{"formula": "monoclinic Al8AsN2P3Sb2", "sg": "No. 5", "xc": "DFT-HSE06", "calculated electronic band gap [eV]": 1.44}